First-principles data

Formula & Case & Functional & Remark & log10 of the hop rate (s⁻¹) for the lowest-barrier jump of metal-bound H to form a hydroxyl, charge state +1, 100 °C & log10 of the hop rate (s⁻¹) for the lowest-barrier jump of metal-bound H to form a hydroxyl, charge state +1, 250 °C & log10 of the hop rate (s⁻¹) for the lowest-barrier jump of metal-bound H to form a hydroxyl, charge state +1, 400 °C \\
\hline
hydrogen–vacancy complex (one H in V_O) in amorphous InGaZnO$_{4}$ quenched at a rate of 270 K ps⁻¹ & mean over sites & DD-PBE0 + transition-state theory with r2SCAN prefactors & a learned potential made the glass; not checked against measurements; in r2SCAN it would probably ionise first at some sites & -4.1 & 0.9 & 3.7 \\